First-principles data

PBEsol gives perovskite BaTiO3 with 2 K on the Ba site and 2 Ta on the Ti site in 8 formula units (single SQS supercell, relaxed to zero stress, Cm symmetry, pseudocubic lattice with a ≤ b ≤ c, monodomain at 0 K, strain clamped) (remark: the same calculation in r2SCAN+rVV10 missed its lab check; the cell is polar, so this may be a frozen ferroelectric's response) a b-axis relative permittivity between −1 and +1 MV/cm of 74.4, an induced polarization along b at 1 MV/cm (stiffer sense) of 5.59 μC/cm2, an energy stored per unit volume in a 1 MV/cm field along the stiffer of the ±b directions of 2.65 J/cm³, a change in polarization on applying 1 MV/cm along the softer of the ±b directions of 7.42 μC/cm2 and an energy storage density at 1 MV/cm along b, in the softer direction of 3.83 J/cm³.
PBEsol gives a perovskite-type SrTiO3/SrZrO3 superlattice with (110) interfaces (3 and 1 cation planes alternating, σ = 0, space group P21, pseudocubic a ≤ b, monodomain, T = 0 K, strain held fixed) (remark: the same calculation in r2SCAN+rVV10 missed its lab check; the cell is polar, so this may be a frozen ferroelectric's response; omits the quantum motion that keeps real SrTiO3 non-polar) an out-of-plane dielectric constant between fields of ±1 MV/cm of 97.7, a field-induced out-of-plane polarization at 1 MV/cm of 8.56 μC/cm2 and a stored energy density ∫E dP from 0 to 1 MV/cm normal to the layers of 4.27 J/cm³.
LDA predicts that Sr-alloyed rock-salt CaO containing 2 Sr in place of Ca per 16 formula units (one quasi-random cell, stress-free, space group Fmmm, pseudocubic axes a ≤ b ≤ c, single domain at 0 K and fixed strain) (remark: not checked against measurements) has a dielectric constant along c between fields of ±1 MV/cm of 16.3, a polarization change ΔP along c under an applied field of 1 MV/cm of 1.36 μC/cm2 and an energy storage density at 1 MV/cm along c of 0.68 J/cm³.